Calculated properties

compound & space group & theory & energy relative to the composition-weighted average of SrHfO₃ and SrZrO₃ in their I4/mcm forms [meV per atom] \\
\hline
tetragonal Sr₄HfZr₃O₁₂ & #83 & DFT (PBE) & 0.100 \\